DFT results

[HSE06 hybrid DFT] Ru3 W5 (P-4m2) (remark: doubtful): density of states within about 0.2 eV of the Fermi energy = 0.676 states/eV per atom
[HSE06 hybrid DFT] Ca1 Cu2 Ge1 Te4 (I-42m), (100) plane strained biaxially by -0.8%: calculated E_g = 1.40 eV
[HSE06 hybrid DFT] Cu4 Te4 Ti1 (I-42m), pressure: 2 GPa: calculated E_g (direct) = 1.847 eV
[PET-OMAD-S (machine-learned potential)] Mo3 Nb2 W4 (P-3m1): lowest zone-centre optic mode frequency (negative when imaginary) = 102.8 cm^-1
[AM05] Cd1 Sc2 Se4 (P-42m): calculated E_g = 1.66 eV
[mBJ] Cs2Al2As2S (C2/m), on the lattice of Cs2Al2P2S: calculated E_g (direct) = 2.517 eV
[r2SCAN meta-GGA] Al4 As2 In1 P3 (R3m) (remark: without LO-TO splitting): highest optical phonon frequency at Γ = 458 cm^-1
[PET-OMAD-S+D3(BJ) (machine-learned potential)] As1 Ca1 Cd1 Cl1 (R-3m): atomic volume = 22.9 A^3/atom
[HSE06+D3] Al1 Cl1 S1 (P-1): calculated E_g = 5.13 eV
[DFT (PBEsol)] Au2Cu2SnSb (R3m): formation enthalpy = 0.07 eV/atom
[SevenNet-0 (machine-learned potential)] Al2 Ta1 Zn1 (I-4m2) (remark: without LO-TO splitting): highest optical phonon frequency at Γ = 320 cm^-1
[r2SCAN meta-GGA] Al1 B2 Ga1 N4 (Amm2), (001) plane strained biaxially by -1.5%: lowest zone-centre optic mode frequency (negative when imaginary) = 200.3 cm^-1
[MS1] Mg2 O7 Sr1 Ti2 (Imm2), pressure: 12 GPa (remark: doubtful): atomic volume = 10.4 A^3/atom
[r2SCAN+D3(BJ)-ATM] Au1 La2 Li1 O2 Se2 (P-4m2), (001) plane strained biaxially by +1.6% (remark: without LO-TO splitting): highest optical phonon frequency at Γ = 431 cm^-1
[r2SCAN meta-GGA] Al1 As4 Ca3 Ga1 (C2): mean electronic dielectric constant ε_∞ = 9.065, zero-frequency electronic refractive index (directional average) = 3.011
[r2SCAN+SOC] PtIr2Cu3 (P-6m2), +1.5% biaxial strain in the (0001) plane: atomic volume = 13.6 A^3/atom
[DFT (PBEsol)] F2 H4 K1 Na5 (Cmmm): CBM effective mass = 1.09 mₑ
[r2SCAN meta-GGA] MoNiAl2 (P4mm): density of states within about 0.2 eV of the Fermi energy = 0.503 states/eV per atom, average Fermi velocity = 4.313 10⁵ m/s, directionally averaged bare plasma frequency = 4.581 eV, intraband plasma energy for polarisation parallel to the basal plane = 4.919 eV, ħω_p,c = 3.816 eV, orientation-averaged ρλ product = 11.78 10⁻¹⁶ Ω m²
[DFT-LDA] CdZn3Hg2S5Se (Cm), +1.2% biaxial strain in the (001) plane: atomic volume = 22.2 A^3/atom
[HSE06 hybrid DFT] Ge2 S1 Se1 Te2 (P3m1) (remark: doubtful: it includes the strain energy of another functional's geometry): formation enthalpy = 0.10 eV/atom
[DFT (PBEsol)] ZnC4H4S4 (C2): ε_s = 4.9
[DFT (PBEsol)] Ag1 Pb1 S2 Se1 Y1 (Cmcm): atomic volume = 23.0 A^3/atom
[r2SCAN meta-GGA] Cd3HgSe4 (R3m) (remark: doubtful): mean κ_lat (T = 300 K) = 1.653 W/(m·K), lattice thermal conductivity parallel to c (300 K) = 1.173 W/(m·K), direction-averaged lattice contribution to the thermal conductivity at 300 K with every element isotopically pure = 1.671 W/(m·K)
[DFT-LDA] C1 Cu1 Li1 Y2 (P4/mmm): calculated E_g = 0.00 eV
[DFT (PBEsol)] rhodium aluminide (RhAl) (P2/m): λ_ep = 0.381, electron mean free path λ (300 K) = 6.912 nm
[DFT (PBEsol)] BaSrNb2O6 (Fm-3m), at 7.5 GPa: lowest zone-centre optic mode frequency (negative when imaginary) = 54.98 cm^-1
[mTASK] Al1 Cd2 Na1 S1 Se3 (Cm): CBM effective mass = 0.24 mₑ
[r2SCAN meta-GGA] O6 Sr2 Ti1 Zr1 (C2/m) (remark: doubtful): hole conductivity effective mass (directional harmonic mean) = 1.879 mₑ
[DFT (PBEsol)] In2 S1 Se2 (Cm) (remark: doubtful: the gap is so narrow that the bands may be crossed or inverted): calculated E_g = 0.11 eV
[r2SCAN meta-GGA] ZrIrLiAl (F-43m): elastic stiffness constant C44 = 80.66 GPa, Poisson's ratio ν_H in the Hill approximation = 0.302, longitudinal sound velocity v_l (polycrystalline) = 5.268 km s⁻¹, transverse sound velocity v_t of the polycrystalline aggregate = 2.807 km s⁻¹, Debye temperature from elastic constants = 373.6 K
[SevenNet-l3i5 (machine-learned potential)] Y3Co2Ga (P4/mmm), -2.25% biaxial strain in the (001) plane: lowest zone-centre optic mode frequency (negative when imaginary) = 25.82 cm^-1
[vdW-DF3-opt1] In1 N4 Sc1 Y2 (P4/mmm): formation enthalpy = -1.46 eV/atom